First-principles data

r2SCAN meta-GGA predicts that a neutral Ga vacancy (next to 6 Ga) in Zn3Ga5 (space group R-3m) (32-atom cell, Ga-rich) (remark: doubtful) has a formation energy of -0.19 eV. GGA-PBEsol gives a sheet of Pt4S3Se5 (remark: doubtful) an electron affinity of 4.33 eV. r²SCAN+rVV10 predicts that Ta7Ge (space group Fmmm) has a density of states within about 0.4 eV of the Fermi level of 0.890 states/eV per atom. r2SCAN meta-GGA predicts that the (100) surface of BaRh2GaAs (space group I4mm) (4.2 Å film) has a mean distance to the nearest neighbour of 2.565 Å, a distance between the film's outermost nuclei of 4.226 Å and a shortest distance between two atoms of 2.357 Å. HISS predicts that the Ti_V defect in a sheet of VSe5 (substituted fraction x = 1/6) has a net spin moment of the cell of 4.935 μB and a largest spin moment on one atom of 1.599 μB. DFT-LDA predicts that Hf3AuCu2Zn3 (space group #189) (remark: doubtful: it includes the strain energy of another functional's geometry) has a formation energy of -0.30 eV per atom. DFT-LDA predicts that the (001) surface of Mo (space group Pm-3n) (8.1 Å film) (remark: doubtful: it includes the strain energy of another functional's geometry) has a surface energy of 3.22 J/m². When Mo (bcc, Im-3m) is measured, the mean surface energy is 2.2 J/m². GGA-PBEsol gives the (100) surface of K2NaNbO4 (space group I-4) (8.6 Å film) an electron affinity of 1.27 eV.